{"compound": "LaFeCo2", "space_group": "R-3m", "method": "r²SCAN", "minimum Fe–Co interatomic distance [angstrom]": 2.39, "minimum La–Co interatomic distance [angstrom]": 2.81}
{"compound": "NiAuAl", "space_group": "I4mm", "method": "r²SCAN", "minimum Ni–Al interatomic distance [angstrom]": 2.43, "minimum Au–Al interatomic distance [angstrom]": 2.70}
{"compound": "Mg2Pd3Sb", "space_group": "P-3m1", "method": "r²SCAN", "minimum Mg–Pd interatomic distance [angstrom]": 2.73, "minimum Pd–Sb interatomic distance [angstrom]": 2.77}
{"compound": "Na3AlTe3", "space_group": "P21/c", "method": "r2SCAN+rVV10", "minimum Al–Te interatomic distance [angstrom]": 2.57, "minimum Na–Te interatomic distance [angstrom]": 3.08}
{"compound": "Sc12RuIn3", "space_group": "P4/mmm", "method": "r²SCAN", "minimum Sc–Ru interatomic distance [angstrom]": 2.92, "nearest-neighbour spacing d(Sc–Sc) [angstrom]": 2.92, "minimum Sc–In interatomic distance [angstrom]": 3.18}
{"compound": "SrCeCuTe3", "space_group": "Cmcm", "method": "r2SCAN+rVV10", "minimum Cu–Te interatomic distance [angstrom]": 2.64, "minimum Ce–Te interatomic distance [angstrom]": 3.14, "minimum Sr–Te interatomic distance [angstrom]": 3.34}
{"compound": "LaPt3Ge", "space_group": "Cmcm", "method": "r²SCAN", "minimum Pt–Ge interatomic distance [angstrom]": 2.40, "minimum La–Pt interatomic distance [angstrom]": 2.96}
{"compound": "FePt6In", "space_group": "P4/mmm", "method": "r²SCAN", "minimum Fe–Pt interatomic distance [angstrom]": 2.73, "nearest-neighbour spacing d(Pt–Pt) [angstrom]": 2.73, "minimum Pt–In interatomic distance [angstrom]": 2.79}
{"compound": "Cs2BaV2O7", "space_group": "R-3m", "method": "r²SCAN", "minimum V–O interatomic distance [angstrom]": 1.69, "minimum Ba–O interatomic distance [angstrom]": 2.64, "minimum Cs–O interatomic distance [angstrom]": 3.31}
{"compound": "Nd2USe5", "space_group": "Pnma", "method": "r2SCAN+rVV10", "minimum U–Se interatomic distance [angstrom]": 2.78, "minimum Nd–Se interatomic distance [angstrom]": 3.02}
{"compound": "Ca8AsP3Br4", "space_group": "R-3m", "method": "r2SCAN+rVV10", "minimum Ca–P interatomic distance [angstrom]": 2.82, "minimum Ca–As interatomic distance [angstrom]": 2.86, "minimum Ca–Br interatomic distance [angstrom]": 3.16}
{"compound": "Cs2NaCdF6", "space_group": "Fm-3m", "method": "r²SCAN", "minimum Cd–F interatomic distance [angstrom]": 2.15, "minimum Na–F interatomic distance [angstrom]": 2.31, "minimum Cs–F interatomic distance [angstrom]": 3.15}